Computed values

r²SCAN+rVV10 with HSE06 band edges predicts that an YGe3 (001) (Cmcm)/InSe (0001) (P-6m2) Schottky contact (remark: this method failed a lab check: a barrier's change between two metals on one substrate) has an electron Schottky barrier of -0.23 eV and a hole Schottky barrier of 1.33 eV.
r2SCAN predicts that OsRu on amorphous SiO2 (remark: a learned potential made the glass) has an EWF of 4.444 eV, a Φ_m,vac (separated metal slab) of 4.623 eV and an ideal work of separation with unrelaxed surfaces of 1.060 J m-2.
r²SCAN with HSE06 band edges gives crystalline IrW in contact with Al2O3, with 4.5 O/nm² at the interface (remark: a learned potential made the glass; doubtful) a hole Schottky barrier of 3.409 eV.
r²SCAN+rVV10 gives baddeleyite-type HfO2 (−111) with a Nb (110) overlayer (remark: this method failed a lab check: a work of adhesion's change between two substrates) a W_sep of 1.92 J m-2, a work of adhesion (limited to the metal's work of cohesion) of 1.92 J m-2 and an equilibrium contact angle of 103 °.